First-principles data

- rock salt TbP: r2SCAN volume-normalized absorption cross section of a small nanosphere in water (400–700 nm) 12 μm²/μm³, volume-normalized absorption cross section of a small nanosphere in water (700–1350 nm) 5.1 μm²/μm³
- Pd8AgSb2 (Immm): r2SCAN volume-normalized absorption cross section of a small nanosphere in water (400–700 nm) 20 μm²/μm³, volume-normalized absorption cross section of a small nanosphere in water (700–1350 nm) 4.5 μm²/μm³
- W2P3 (C2/m): r2SCAN volume-normalized absorption cross section of a small nanosphere in water (400–700 nm) 11 μm²/μm³, volume-normalized absorption cross section of a small nanosphere in water (700–1350 nm) 5.2 μm²/μm³
- YRuPdGe2 (I-4m2): r2SCAN volume-normalized absorption cross section of a small nanosphere in water (400–700 nm) 19 μm²/μm³, volume-normalized absorption cross section of a small nanosphere in water (700–1350 nm) 5.4 μm²/μm³
- YAlSn (Cmcm): r2SCAN volume-normalized absorption cross section of a small nanosphere in water (400–700 nm) 12 μm²/μm³, volume-normalized absorption cross section of a small nanosphere in water (700–1350 nm) 4.5 μm²/μm³
- NbNi6Al (P4/mmm): r2SCAN volume-normalized absorption cross section of a small nanosphere in water (400–700 nm) 11 μm²/μm³, volume-normalized absorption cross section of a small nanosphere in water (700–1350 nm) 2.3 μm²/μm³
- YPd8Ag2 (C2/m): r2SCAN volume-normalized absorption cross section of a small nanosphere in water (400–700 nm) 17 μm²/μm³, volume-normalized absorption cross section of a small nanosphere in water (700–1350 nm) 4.8 μm²/μm³
- TiAl (Cmcm): r2SCAN volume-normalized absorption cross section of a small nanosphere in water (400–700 nm) 15 μm²/μm³, volume-normalized absorption cross section of a small nanosphere in water (700–1350 nm) 6.3 μm²/μm³
- LaYAu3 (Cmcm): r2SCAN volume-normalized absorption cross section of a small nanosphere in water (400–700 nm) 31 μm²/μm³, volume-normalized absorption cross section of a small nanosphere in water (700–1350 nm) 4.9 μm²/μm³
- Ta4NiP (P4/mcc): r2SCAN volume-normalized absorption cross section of a small nanosphere in water (400–700 nm) 10 μm²/μm³, volume-normalized absorption cross section of a small nanosphere in water (700–1350 nm) 3.5 μm²/μm³
- Sc6GaSb2 (P-62m): r2SCAN volume-normalized absorption cross section of a small nanosphere in water (400–700 nm) 16 μm²/μm³, volume-normalized absorption cross section of a small nanosphere in water (700–1350 nm) 5.0 μm²/μm³
- SrGaGe (P63/mmc): r2SCAN volume-normalized absorption cross section of a small nanosphere in water (400–700 nm) 13 μm²/μm³, volume-normalized absorption cross section of a small nanosphere in water (700–1350 nm) 7.0 μm²/μm³
- Sr5Ir2Ga5 (C2/m): r2SCAN volume-normalized absorption cross section of a small nanosphere in water (400–700 nm) 29 μm²/μm³, volume-normalized absorption cross section of a small nanosphere in water (700–1350 nm) 7.5 μm²/μm³
- LaPdPtAl (R3m): r2SCAN volume-normalized absorption cross section of a small nanosphere in water (400–700 nm) 20 μm²/μm³, volume-normalized absorption cross section of a small nanosphere in water (700–1350 nm) 6.0 μm²/μm³
- Zr10Zn3Bi3 (P-62m): r2SCAN volume-normalized absorption cross section of a small nanosphere in water (400–700 nm) 16 μm²/μm³, volume-normalized absorption cross section of a small nanosphere in water (700–1350 nm) 5.2 μm²/μm³
- beta-Ta2H (C222): r2SCAN volume-normalized absorption cross section of a small nanosphere in water (400–700 nm) 13 μm²/μm³, volume-normalized absorption cross section of a small nanosphere in water (700–1350 nm) 6.9 μm²/μm³
- Mg2Ga6Sn (Imm2): r2SCAN volume-normalized absorption cross section of a small nanosphere in water (400–700 nm) 8.0 μm²/μm³, volume-normalized absorption cross section of a small nanosphere in water (700–1350 nm) 2.5 μm²/μm³
- Ba3AuBi3 (Imm2): r2SCAN+rVV10 volume-normalized absorption cross section of a small nanosphere in water (400–700 nm) 15 μm²/μm³, volume-normalized absorption cross section of a small nanosphere in water (700–1350 nm) 4.0 μm²/μm³
- BaPd2Zn2 (Fddd): r2SCAN volume-normalized absorption cross section of a small nanosphere in water (400–700 nm) 27 μm²/μm³, volume-normalized absorption cross section of a small nanosphere in water (700–1350 nm) 5.9 μm²/μm³
- MnNi2Zn (Fm-3m): r2SCAN volume-normalized absorption cross section of a small nanosphere in water (400–700 nm) 20 μm²/μm³, volume-normalized absorption cross section of a small nanosphere in water (700–1350 nm) 6.7 μm²/μm³
- La2SnSe (Cmcm): r2SCAN+rVV10 volume-normalized absorption cross section of a small nanosphere in water (400–700 nm) 21 μm²/μm³, volume-normalized absorption cross section of a small nanosphere in water (700–1350 nm) 10 μm²/μm³
- LaRh6Ge4 (P-6m2): r2SCAN volume-normalized absorption cross section of a small nanosphere in water (400–700 nm) 13 μm²/μm³, volume-normalized absorption cross section of a small nanosphere in water (700–1350 nm) 4.2 μm²/μm³
- BaMg5Ga3 (Cmcm): r2SCAN volume-normalized absorption cross section of a small nanosphere in water (400–700 nm) 15 μm²/μm³, volume-normalized absorption cross section of a small nanosphere in water (700–1350 nm) 5.3 μm²/μm³
- NbMn4Rh (F-43m): r2SCAN volume-normalized absorption cross section of a small nanosphere in water (400–700 nm) 10 μm²/μm³, volume-normalized absorption cross section of a small nanosphere in water (700–1350 nm) 3.1 μm²/μm³